Simulation summary

[DD-PBE0 on HSE06 geometries] C (Fd3̄m, cubic), nitrogen–vacancy defect pair (NC–VC), charge -2, spin 1/2, about Cs symmetry, nucleus: C with 4 C at 1.49 to 1.55 Å, 1.49 Å from the atom with the most spin, mean of 2 alike: ¹³C Fermi contact term a = -14.5 MHz, dipolar ¹³C hyperfine coupling constant T (A∥ = a_iso + 2T) = 0.84 MHz, local spin population from Voronoi analysis = -0.004 electrons
[DD-RSH-CAM] w-AlN, ruthenium-for-aluminum substitution (RuAl): FWHM at 300 K of the luminescence from hole capture by a centre of charge 0 = 0.63 eV
[r²SCAN+rVV10] t-Hf₀.₅Zr₀.₅O₂ (001) slab in vacuum (P42/nmc, 6 cation layers), Miller indices referred to a 3.6 × 3.6 × 5.2 Å cell, alternating Hf and Zr planes, under -3% biaxial strain, clean surfaces (remark: not checked against measurements): mean metal–ligand bond distance ⟨d⟩ in metal layer 1 numbered from the surface and averaged over the two faces = 2.026 angstrom, mean metal–ligand bond distance ⟨d⟩ in metal layer 2 numbered from the surface and averaged over the two faces = 2.085 angstrom, mean metal–ligand bond distance ⟨d⟩ in metal layer 3 numbered from the surface and averaged over the two faces = 2.103 angstrom
[r²SCAN ΔSCF on r²SCAN+rVV10 geometries] pristine aluminum (111) substrate, O atom (bonded to 2 O, and to Al of the surface) of intact adsorbed O3, adsorbate coverage of 0.91 per nm² (remark: its lab check passed, but had no case like this; at best metastable, as a reacted form is lower): O 1s BE (vs. EF, one-point calibration to experiment) = 533.46 eV
[PBEsol ΔSCF on r²SCAN+rVV10 geometries] pristine ruthenium (0001) substrate, Co atom (in C5H5Co; bonded to 5 C, and to 3 Ru of the surface) of the adsorbed product of the step Co(C5H5)(CO)* → Co(C5H5)* + CO* (earlier: CoCp(CO)2 dissociates at its bond to CO), adsorbate coverage of 0.99 per nm² (remark: its lab check passed, but had no case like this; not fully relaxed in its magnetic state; may be in another magnetic state; its calibration, in a metal, may not carry over; the product may have lower forms; less sure for a transition metal in a compound): Co 2p3/2 BE (vs. EF, one-point calibration to experiment) = 778.51 eV
[ωB97M-V without VV10//ωB97X-D3(BJ)] gaseous SiH3OO, name: silylperoxyl radical: molecular dipole moment = 2.31 D
[DFT (r2SCAN)] monoclinic Ga₂O₃, phosphorus-for-gallium substitution (PGa), charge +2, at a 4-fold site of Ga, Cs symmetry, local vibrational mode: the highest of 4: kinetic energy distribution (KED) fraction for the P atom in the defect = 0.43, fraction of the mode's kinetic energy on an O atom 1.55 Å from the defect's P (larger fraction of 2 such atoms) = 0.34, fraction of the mode's kinetic energy on an O atom 1.55 Å from the defect's P (smaller fraction of 2 such atoms) = 0.18
[rev-vdW-DF2//r²SCAN+rVV10] initially bare InP(110), after adsorbing 2.7 H per nm², reaction 1/2 H2(g) → H(surface), 1.47 nm² cell (remark: r2SCAN+rVV10 missed its lab check on metals): cumulative average reaction energy up to this coverage, starting from zero = -0.11 eV, ΔEr averaged over the coverage interval starting at 1.4 nm⁻² and ending at this coverage = 0.00 eV
[DFT (r2SCAN)] interstitial H in amorphous In-Ga-Zn oxide (In:Ga:Zn = 2:1:3), charge -1, as a hydroxyl whose O is bonded to Zn at 1.98 Å, In at 2.17 Å, In at 2.21 Å, with the next O 1.53 Å from H (remark: a learned potential made the glass; this method's wavenumbers just missed their lab check): harmonic vibrational frequency of the O-H stretch = 2768 cm⁻¹, interatomic distance of the O–H bond = 1.012 angstrom, net atomic charge of H from Bader analysis = 0.63 e
[HSE06 ΔSCF on r²SCAN geometries] monoclinic HfO2 (P21/c), vacancy of Hf next to a vacancy of O, charge -2, on the O site with 3 Hf at 2.04 to 2.14 Å, atom: Hf with 7 O at 2.00 to 2.34 Å, 3.3 Å from the defect (remark: such values missed their lab check, which had only other elements; the frozen core may make Hf's shifts 10 to 20% too large): Hf 4f binding energy shift with respect to the pristine bulk = -0.81 eV
[hybrid DFT (HSE06)] alpha-Al2O3 (R-3c), interstitial Au (remark: a lower state may be missing; the carriers may be the host's own; the guest may have taken a host atom's site; this method missed its lab check on levels): ZPL energy for electron capture by the +2 charge state = 5.22 eV, E_rel (e⁻ capture at q = +2) = 1.65 eV, average phonon energy ⟨ħω⟩ for electron trapping at a defect of charge +2 = 72 meV, configuration-coordinate crossing-point barrier for electron capture by the +2 charge state = 1.93 eV, PL peak position for radiative electron capture by the +2 charge state = 3.57 eV, emission linewidth at 300 K for electron capture by the +2 charge state = 0.86 eV
[LAK with a full core hole on r²SCAN geometries] amorphous In-Ga mixed oxide with a molar In-to-Ga ratio of 1:1, O atom (neighbours In at 2.12 Å (which has 5 O), In at 2.19 Å (6 O), In at 2.22 Å (6 O), Ga at 2.22 Å (5 O)), quenched, defect-free, sample ID 2, 1 eV broadening applied, energy calibrant: measured ZnO peak (remark: not checked against measurements; a learned potential made the glass): oxygen K-edge photoabsorption cross section at peak 1 of 2 = 0.99 Mb, cross section at the 2nd of 2 maxima in the O K-edge NEXAFS = 0.82 Mb
[r²SCAN-D4//ωB97X-D3(BJ)] gas-phase dissociative electron attachment e⁻ + n-C3F7OCF=CF2 → CF2CFOCF2CF2 + CF3⁻, parent molecule: perfluoro(propyl vinyl ether) (remark: not checked against measurements): reaction threshold energy from thermochemistry at 0 K = 2.08 eV
[LAK on r²SCAN geometries] a-InGaZnO₄ (cooling rate 270 K/ps), Zn atom (neighbours O at 1.93, 1.97 and 1.98 Å; nearest metal Ga at 2.93 Å; 1.94 Å from the defect) at an O vacancy (charge +1; the missing O was bonded to 1 In and 2 Zn; nearest metals Zn at 1.9 Å, Zn at 2.0 Å, In at 2.7 Å, Ga at 3.6 Å and Zn at 3.6 Å) (remark: not checked against measurements; a learned potential made the glass; the isotropic part lacks core polarization; this form is never the stable one in HSE06): a_iso(⁶⁷Zn) = 244 MHz, ⁶⁷Zn HFC tensor principal value of least magnitude = 234 MHz, intermediate-magnitude principal value of the ⁶⁷Zn hyperfine tensor = 236 MHz, largest-magnitude principal value of the ⁶⁷Zn hyperfine tensor = 261 MHz
[DFT-PBEsol] hexagonal La₂O₃, interstitial silver (Agᵢ) diffusion, path: the lowest for long-range travel within one plane, charge +1 (remark: not checked against measurements): migration energy ΔEm = 0.89 eV, pressure derivative of the migration barrier, dE_m/dP = 17.0 Å3, dE_m/dε for in-plane biaxial strain, (001) plane (ε > 0 in tension) = 90 meV/%, minimum strain derivative of the migration barrier over orientations, uniaxial stress along [100] (tensile strain positive) = -20 meV/%, maximum strain derivative of the migration barrier over orientations, uniaxial stress along [100] (tensile strain positive) = 93 meV/%
[ωB97M-V//ωB97X-D3(BJ)] gas-phase dissociative electron attachment e⁻ + SiEt → Si + C2H5⁻ (remark: not checked against measurements): reaction threshold energy from thermochemistry at 0 K = 3.08 eV